Computed values

As1 Mg1 Ni6 P3 (space group #38) by DFT (r2SCAN) -> density 6.770 g/cm³, mean distance to the nearest neighbour 2.290 Å, lattice constant a 3.447 Å, lattice constant b 6.732 Å, lattice constant c 11.50 Å, mean distance from As to its 6 nearest neighbours 2.399 Å
Hf4InGaC2 (space group C2/m) by DFT (r2SCAN) -> density 11.35 g/cm³, mean distance to the nearest neighbour 2.450 Å, lattice constant a 29.36 Å, lattice constant b 3.294 Å, lattice constant c 5.693 Å, β of the conventional cell 101.2 °
Al5 Ga1 Ni8 Pd2 (space group #139) by DFT (r2SCAN) -> density 7.694 g/cm³, mean distance to the nearest neighbour 2.475 Å, lattice constant a 5.420 Å, lattice constant c 13.03 Å, mean distance from Al to its 12 nearest neighbours 2.571 Å, mean distance from Ga to its 12 nearest neighbours 2.527 Å
Sr3Al3Si2NbO14 (space group P321) by DFT (r2SCAN) -> density 4.044 g/cm³, mean distance to the nearest neighbour 1.810 Å, lattice constant a 8.234 Å, lattice constant c 5.013 Å, mean distance from Si to its 4 nearest neighbours 1.633 Å
Al2 As1 In4 Sb5 (space group #5) by hybrid DFT (HSE06) -> density 5.219 g/cm³, mean distance to the nearest neighbour 2.663 Å, lattice constant a 14.11 Å, lattice constant b 6.333 Å, lattice constant c 8.983 Å, β of the conventional cell 108.3 °
Nb1 P4 (space group #15) by DFT (r2SCAN) -> density 4.148 g/cm³, mean distance to the nearest neighbour 2.263 Å, lattice constant a 5.395 Å, lattice constant b 11.48 Å, lattice constant c 5.993 Å, β of the conventional cell 110.8 °
Be1 Cd3 Hg1 S5 (space group #1) by hybrid DFT (HSE06) -> density 5.150 g/cm³, mean distance to the nearest neighbour 2.334 Å, lattice constant a 5.699 Å, lattice constant b 6.937 Å, lattice constant c 6.936 Å, mean distance from Cd to its 4 nearest neighbours 2.546 Å
Ag4Hg2SiGeSe4Te4 (space group C2) by hybrid DFT (HSE06) -> density 6.240 g/cm³, mean distance to the nearest neighbour 2.534 Å, lattice constant a 8.893 Å, lattice constant b 11.88 Å, lattice constant c 8.864 Å, β of the conventional cell 91.20 °
La4 P1 Pd1 S1 Se1 (space group #10) by DFT (r2SCAN) -> density 6.046 g/cm³, mean distance to the nearest neighbour 2.984 Å, lattice constant a 7.403 Å, lattice constant b 4.238 Å, lattice constant c 7.425 Å, β of the conventional cell 108.6 °
Cu4 Ge2 Si2 Y3 (space group #8) by DFT (r2SCAN) -> density 6.369 g/cm³, mean distance to the nearest neighbour 2.591 Å, lattice constant a 15.26 Å, lattice constant b 4.158 Å, lattice constant c 6.577 Å, β of the conventional cell 115.5 °
Co3 Hg2 Zn1 Zr3 (space group #38) by DFT (PBEsol) -> density 10.44 g/cm³, mean distance to the nearest neighbour 2.559 Å, lattice constant a 3.342 Å, lattice constant b 12.14 Å, lattice constant c 7.189 Å, mean distance from Zn to its 12 nearest neighbours 2.801 Å
Cd1 Hg3 S1 Se1 Te2 (space group #6) by DFT (r2SCAN) -> density 7.127 g/cm³, mean distance to the nearest neighbour 2.666 Å, lattice constant a 7.732 Å, lattice constant b 4.465 Å, lattice constant c 14.81 Å, β of the conventional cell 100.1 °
Al2 Te5 (space group #87) by hybrid DFT (HSE06) -> density 5.024 g/cm³, mean distance to the nearest neighbour 2.695 Å, lattice constant a 8.145 Å, lattice constant c 6.895 Å, mean distance from Al to its 4 nearest neighbours 2.642 Å
Co2 Mn1 Ru3 (space group #38) by DFT (PBEsol) -> density 11.23 g/cm³, mean distance to the nearest neighbour 2.503 Å, lattice constant a 4.049 Å, lattice constant b 2.602 Å, lattice constant c 13.36 Å, mean distance from Ru to its 12 nearest neighbours 2.556 Å
Hg2 Mg2 S3 Se1 (space group #6) by DFT (r2SCAN) -> density 5.162 g/cm³, mean distance to the nearest neighbour 2.488 Å, lattice constant a 5.861 Å, lattice constant b 4.160 Å, lattice constant c 8.246 Å, β of the conventional cell 90.11 °
Al1 O8 Sc1 V2 (space group #119) by hybrid DFT (HSE06) -> density 3.828 g/cm³, mean distance to the nearest neighbour 1.747 Å, lattice constant a 6.502 Å, lattice constant c 6.193 Å, mean distance from Sc to its 8 nearest neighbours 2.239 Å, mean distance from Al to its 8 nearest neighbours 2.171 Å
Ta8Rh (space group I4/mmm) by DFT (r2SCAN) -> density 16.40 g/cm³, mean distance to the nearest neighbour 2.816 Å, lattice constant a 9.713 Å, lattice constant c 3.327 Å, mean distance from Ta to its 14 nearest neighbours 3.019 Å
FeNb2TeS5 (space group Cm) by rVV10 -> density 4.655 g/cm³, mean distance to the nearest neighbour 2.412 Å, lattice constant a 12.67 Å, lattice constant b 3.332 Å, lattice constant c 10.01 Å, β of the conventional cell 116.6 °
Pt1 S1 Se5 Sn1 Zr1 (space group #8) by r2SCAN+rVV10 -> density 6.458 g/cm³, mean distance to the nearest neighbour 2.557 Å, lattice constant a 18.90 Å, lattice constant b 3.750 Å, lattice constant c 6.036 Å, β of the conventional cell 90.48 °
Nb1 Sb1 Ti1 Zr1 (space group #139) by DFT (r2SCAN) -> density 7.467 g/cm³, mean distance to the nearest neighbour 2.953 Å, lattice constant a 5.067 Å, lattice constant c 12.25 Å, mean distance from Ti to its 10 nearest neighbours 2.981 Å, mean distance from Zr to its 10 nearest neighbours 2.982 Å
Mo4 Os4 Ta5 V3 (space group #215) by DFT (r2SCAN) -> density 14.81 g/cm³, mean distance to the nearest neighbour 2.702 Å, lattice constant a 6.274 Å, mean distance from Ta to its 8 nearest neighbours 2.722 Å, mean distance from V to its 8 nearest neighbours 2.709 Å
Ca1 Mg1 O2 (space group #59) by DFT (PBEsol) -> density 3.473 g/cm³, mean distance to the nearest neighbour 2.173 Å, lattice constant a 3.147 Å, lattice constant b 4.590 Å, lattice constant c 6.381 Å, mean distance from Ca to its 6 nearest neighbours 2.327 Å
Hf1 In4 Se6 Ti1 (space group #6) by rev-vdW-DF2 -> density 6.130 g/cm³, mean distance to the nearest neighbour 2.737 Å, lattice constant a 7.972 Å, lattice constant b 3.804 Å, lattice constant c 10.45 Å, β of the conventional cell 97.44 °
Al8 Fe3 La4 Ni4 Ru1 (space group #121) by DFT (PBEsol) -> density 6.093 g/cm³, mean distance to the nearest neighbour 2.556 Å, lattice constant a 5.984 Å, lattice constant c 19.41 Å, mean distance from Ru to its 4 nearest neighbours 2.455 Å, mean distance from Fe to its 4 nearest neighbours 2.410 Å